Computed values

## BaN2Zr (P4/nmm, #129)
optB86b-vdW results
volume: 18.1 Å³/atom